DFT results

Calculations on the (100) surface plane of CuRhMg4 in I422 (12.6-Å-thick slab) with WC yield a workfunction of 3.0 eV.
With r2SCAN+SOC, we obtain for the (100) surface of Np in P4/nmm (4.6 Å film) a workfunction of 3.6 eV.
Calculations on the (11-20) surface plane of AlPd4YMg2 in R-3m (6.8-Å-thick slab) with DFT-r2SCAN yield a workfunction of 3.9 eV.
Calculations on Br on the Se site (Br_{Se}) (next to 3 Ta) in a sheet of TaVCSe2 (Br doping level: 25%) with GAM (remark: doubtful) yield a workfunction of 4.0 eV.
With DFT-HSE06, we obtain for a (0001) slab of AlCo2Ge2 (about 9 Å thick, orientation given in the ordered crystal's axes, with silicon in place of the outermost germanium) (remark: doubtful) a workfunction of 5.1 eV.
With DFT-r2SCAN, we obtain for the (101) surface plane of AlFe2Ti3 in P4/mmm (11.1-Å-thick slab) a workfunction of 3.8 eV.
With r2SCAN+D3(BJ), we obtain for the (10-10) surface plane of V2Ti in P63/mmc (4.3-Å-thick slab) a workfunction of 4.0 eV.
With mBEEF, we obtain for the (110) surface plane of Al2Ru3Ta in P4/mmm (6.5-Å-thick slab) a workfunction of 4.8 eV.
With DFT-r2SCAN, we obtain for the (100) surface plane of AlGa2CuSr in I-4m2 (6.3-Å-thick slab) a workfunction of 3.5 eV.
With DFT (LDA), we obtain for the (0001) surface plane of Al2ZnNi2 in P-3m1 (9.7-Å-thick slab) a workfunction of 4.3 eV.
Calculations on the (110) surface plane of Ga3Co4Ge in P4/mmm (4.0-Å-thick slab) with HSE12 (remark: doubtful) yield a workfunction of 4.3 eV.
With DFT-PBEsol, we obtain for the (100) surface plane of Pt3Co in I4/mmm (5.7-Å-thick slab) a workfunction of 5.4 eV.
With r2SCAN+rVV10, we obtain for the (100) surface plane of Pt2GeSi in Pmma (7.3-Å-thick slab) a workfunction of 5.1 eV.
With vdW-DF2, we obtain for Nb on the Hf site (NbHf) in a sheet of ZrHfS2Te2 (1-in-6 replacement) a workfunction of 5.3 eV.
Calculations on a (110) film of ScAg8Zn2 (about 8 Å thick (on the ordered crystal's own axes), with Au for the outermost Ag) with DFT-PBEsol yield a workfunction of 4.6 eV.
With DFT-r2SCAN, we obtain for the (11-20) surface plane of Cu2AgNi in R-3m (7.9-Å-thick slab) (remark: doubtful) a workfunction of 4.2 eV.
Calculations on the (0001) surface plane of RhIr2Sc4 in R-3m (7.3-Å-thick slab) with r2SCAN+D3(BJ)-ATM+SOC yield a workfunction of 2.8 eV.
Calculations on the (100) surface of TaNiP in Pnma (6.0 Å film) with DFT-r2SCAN yield a workfunction of 5.0 eV.
With DFT-PBEsol, we obtain for the (001) surface plane of MoW2 in Cmcm (4.5-Å-thick slab) a workfunction of 4.6 eV.
With DFT-PBEsol, we obtain for the (10-10) surface plane of SnPd2Sc in P63/mmc (11.6-Å-thick slab) a workfunction of 3.9 eV.
With vdW-DF2, we obtain for the (110) surface plane of Ag8Rh in I4/mmm (12.0-Å-thick slab) a workfunction of 4.8 eV.
Calculations on the (0001) surface plane of Rh3Ti in P63/mmc (10.8-Å-thick slab) with DFT-r2SCAN yield a workfunction of 4.7 eV.
Calculations on the (110) surface of V2MoPd in P4/mmm (8.7 Å film) with vdW-DF3-opt2 yield a workfunction of 4.8 eV.
With mBEEF, we obtain for the (110) surface plane of AlPt5 in P4/mmm (3.9-Å-thick slab) a workfunction of 5.6 eV.
With DFT-HSE06, we obtain for the (10-10) surface plane of Al3RuTa2 in P63/mmc (4.4-Å-thick slab) a workfunction of 3.9 eV.
Calculations on the (10-11) surface plane of Co6ScGe6 in P6/mmm (11.3-Å-thick slab) with DFT-r2SCAN yield a workfunction of 4.9 eV.
Calculations on the (110) surface plane of Ag5La4Ca in P4/mmm (5.2-Å-thick slab) with DFT-PBEsol yield a workfunction of 2.8 eV.
With DFT (LDA), we obtain for the (10-11) surface of BaSi2 in P6/mmm (17.3 Å film) a workfunction of 3.3 eV.
With DFT-r2SCAN, we obtain for the (0001) surface plane of Zr3NO in R-3 (20.8-Å-thick slab) a workfunction of 4.1 eV.
With TM, we obtain for the (010) surface plane of Sc6GeS5 in C2/m (16.5-Å-thick slab) a workfunction of 3.0 eV.
Calculations on the (11-20) surface plane of Zn2AgBa in R-3m (4.5-Å-thick slab) with HISS+SOC yield a workfunction of 2.9 eV.
With vdW-DF-cx, we obtain for the (010) surface plane of Ga2Rh2Sr in Fddd (5.2-Å-thick slab) a workfunction of 3.6 eV.